[r²SCAN] Rh2Zn2Ge in P4/mbm: plasma frequency = 4.64 eV, rms Fermi velocity = 5.47 ×10⁵ m/s, resistivity times mean free path = 13.5 ×10⁻¹⁶ Ω m², lowest plasma frequency = 3.71 eV, highest plasma frequency = 6.09 eV, resistivity times mean free path along best axis = 8.30 ×10⁻¹⁶ Ω m²
[r²SCAN] ScTaRu in Cmcm: plasma frequency = 4.11 eV, rms Fermi velocity = 3.70 ×10⁵ m/s, resistivity times mean free path = 11.7 ×10⁻¹⁶ Ω m², lowest plasma frequency = 3.02 eV, highest plasma frequency = 4.85 eV, resistivity times mean free path along best axis = 8.32 ×10⁻¹⁶ Ω m²
[r²SCAN] HfTi₂Si₂ in P4/mbm: plasma frequency = 3.77 eV, rms Fermi velocity = 3.44 ×10⁵ m/s, resistivity times mean free path = 12.5 ×10⁻¹⁶ Ω m², lowest plasma frequency = 3.06 eV, highest plasma frequency = 4.90 eV, resistivity times mean free path along best axis = 7.63 ×10⁻¹⁶ Ω m²
[r²SCAN] CaCoRhAs2 in I-4m2: plasma frequency = 2.59 eV, rms Fermi velocity = 3.51 ×10⁵ m/s, resistivity times mean free path = 27.2 ×10⁻¹⁶ Ω m², lowest plasma frequency = 2.39 eV, highest plasma frequency = 2.95 eV, resistivity times mean free path along best axis = 21.8 ×10⁻¹⁶ Ω m²
[r²SCAN] NiCu₂Al₄ in I4/mmm: plasma frequency = 6.55 eV, rms Fermi velocity = 10.2 ×10⁵ m/s, resistivity times mean free path = 12.2 ×10⁻¹⁶ Ω m², lowest plasma frequency = 6.46 eV, highest plasma frequency = 6.71 eV, resistivity times mean free path along best axis = 11.9 ×10⁻¹⁶ Ω m²
[r²SCAN] Ti4Cu3Au in P4mm: plasma frequency = 3.51 eV, rms Fermi velocity = 3.52 ×10⁵ m/s, resistivity times mean free path = 15.3 ×10⁻¹⁶ Ω m², lowest plasma frequency = 2.93 eV, highest plasma frequency = 3.76 eV, resistivity times mean free path along best axis = 13.5 ×10⁻¹⁶ Ω m²
[r²SCAN] YMgGe in Pnma: plasma frequency = 2.72 eV, rms Fermi velocity = 3.71 ×10⁵ m/s, resistivity times mean free path = 26.6 ×10⁻¹⁶ Ω m², lowest plasma frequency = 2.29 eV, highest plasma frequency = 3.05 eV, resistivity times mean free path along best axis = 23.5 ×10⁻¹⁶ Ω m²
[r2SCAN+rVV10] Ta₂NbMoS₈ in Pmm2: plasma frequency = 1.27 eV, rms Fermi velocity = 2.40 ×10⁵ m/s, resistivity times mean free path = 78.2 ×10⁻¹⁶ Ω m², lowest plasma frequency = 0.14 eV, highest plasma frequency = 1.66 eV, resistivity times mean free path along best axis = 44.9 ×10⁻¹⁶ Ω m²